How well do first-principles methods describe spinel Co2VO4?

Net moment: calculated: r2SCAN+rVV10 0.714 μB/atom | expt.: 0.03 μB (saturation moment per atom, spinel, 4.2 K)